The (N_P–V_P) defect complex in zinc-blende GaP (charge +3, atom: N with 4 Ga at 1.95 to 2.11 Å, part of the defect) was studied in r2SCAN ΔSCF (remark: such values missed their lab check; one k-point can split like atoms by about 0.3 eV), where its N 1s core-level binding energy shift relative to substitutional N on the P site in charge state 0 equals 0.91 eV, its initial-state contribution to the N 1s core-level shift relative to substitutional N on the P site in charge state 0 equals 0.93 eV and its final-state component of the N 1s CLS (vs. N_P with q = 0) equals -0.02 eV. SrTiO3 (perovskite, 8 f.u. cell, 2 Ba in place of Sr, 2 Zr in place of Ti) (one quasi-random cell, stress-free, space group Cc, pseudocubic axes a ≤ b ≤ c) was studied in PBEsol on r2SCAN+rVV10 geometries (remark: not checked against measurements), where its average a-axis dynamical effective charge of titanium equals 6.39 e, its average Born effective charge of Ti along the b axis equals 6.39 e, its mean Born effective charge Z*cc of Ti equals 5.89 e, its average a-axis dynamical effective charge of zirconium equals 6.60 e, its average Born effective charge of Zr along the b axis equals 6.60 e and its mean Born effective charge Z*cc of Zr equals 6.08 e. a shorted capacitor of wurtzite Al0.67Sc0.33N (0001) on Mo(110) and under Ti-ended TiN(111) (8 cation planes thick, ordered alloy with zigzag chains of the rarer cation, bcc Mo and rock-salt TiN strained to fit the film, abrupt single-domain model, at the top electrode) was studied in TASK on r2SCAN+rVV10 geometries (remark: the same calculation in r2SCAN+rVV10 missed its lab check; the top electrode is strained by up to 5.6%; includes any change in the interface's bonding), where its ΔφBn on switching P from pointing toward the electrode to pointing away from it equals -1.22 eV. Within PBEsol ΔSCF on HSE06 geometries, an O atom (bonded to 3 Hf at 1.97 to 2.08 Å; 3.0 Å from the defect's centre; 0.6 Å into the amorphous HfO2 from the SiO2/HfO2 interface nearest the channel's upper face) at an O vacancy (charge +2; 1.6 Å into the amorphous HfO2 from the SiO2/HfO2 interface nearest the channel's upper face) in a stack of HfO2 on SiO2/Si(001) (remark: atoms' shifts narrowly missed their lab check; one small model of the interface; includes a wider rearrangement of the stack; atoms move off their sites; the defect has rebonded away from its first site; a final state kept from drawing electrons into an empty level; without the defect, a final state kept from drawing electrons into an empty level; not converged with the cell's size) is found to have an O 1s core-level shift relative to the same atom in the defect-free structure of -0.03 eV and an O 1s chemical shift due to initial-state effects, relative to the same atom in the defect-free system of -0.16 eV. Within r2SCAN+rVV10, a single W adatom on Ta(110) with Ga in a quarter of its top layer (remark: this method missed its lab check on metal adatoms; the added element's arrangement is assumed) is found to have an adatom adsorption energy E_ads (gas-phase atom as zero, negative if bound) of -6.499 eV. Within HSE06 on r2SCAN geometries, an O atom (bonded to 2 Ga and 1 Zn; 3.20 Å from the defect) at an O vacancy (charge 0; the missing O was bonded to 2 Ga and 1 Zn; nearest metals Ga at 1.5 Å, Ga at 1.7 Å, Zn at 2.5 Å, Ga at 3.5 Å and Ga at 3.8 Å) in amorphous Ga-Zn oxide (Ga:Zn = 1:1) (remark: such values missed their lab check; a learned potential made the glass) is found to have a ¹⁷O quadrupole coupling constant (C_Q) of 4.20 MHz. An ordered monolayer of the amine C8H19N (R-NH2 → RNH2*, R = octyl) on clean Ag(111) single-crystal surface (3.97 molecules per nm², 2 per cell) was studied in rev-vdW-DF2 (remark: this kind of calculation missed its lab check; such changes were mostly too negative; not every molecule is bonded to the surface), where its coating-induced work function change equals -1.68 eV. Within r2SCAN+rVV10//rev-vdW-DF2, the splitting of adsorbed C2H5 into adsorbed CH3CH and one hydrogen adatom on the silicon-terminated (210) face of HfSi (axis lengths b < c < a) (remark: not checked against measurements) is found to have a reaction energy at infinite separation of the adsorbed species of -0.41 eV.